Computed values

Q: What does r2SCAN, against HSE06's band edges give for the Ag_Ba defect in BaSi2S5 (space group I-42d, tetragonal)?
A: The EA − EV for Ag is 0.70 eV and the ionization energy of the deepest defect level, measured from the nearer band edge is 0.70 eV.